formula & space group & case & theory & remark & result \\
\hline
ordered Ba₀.₅Sr₀.₅ZrO₃ & Amm2 & - & DFT (PBEsol) & doubtful & mean distance from the Sr site to its first shell of neighbours 2.674 Å \\
TaS₂ & - & two-dimensional structure & WC & - & density of states within about 0.2 eV of the Fermi level 0.757 states/eV per atom \\
TaNb₂CN₂ & P3m1 & - & DFT (PBEsol) & - & density of states within about 0.2 eV of the Fermi level 0.397 states/eV per atom \\
Y₂S₂Se & P-3m1 & - & RPBE & - & hole mass (harmonic mean over directions) 1.367 m_e \\
ordered SnS₁.₂₅Se₀.₇₅ & Cm & - & PET-MAD-S 1.6 (machine-learned potential) & - & lowest optical phonon at the zone centre (negative if imaginary) 57.90 cm⁻¹ \\
Nb₄Ni₂B & Fd-3m & - & DFT (PBE) & - & lattice constant a 11.83 Å \\
MgZn2O3 & Imm2 & +2.4% uniaxial strain along [001] & DFT (PBEsol) & doubtful & uniaxial stress, positive in tension 1.447 GPa \\
RuIr₂TaO₈ & Cmm2 & - & DFT (PBE) & - & density 9.814 g/cm³; mean distance to the nearest neighbour 1.993 Å; lattice constant a 6.498 Å; lattice constant b 6.624 Å; lattice constant c 6.247 Å; mean distance from the Ta site to its 6 nearest neighbours 1.999 Å \\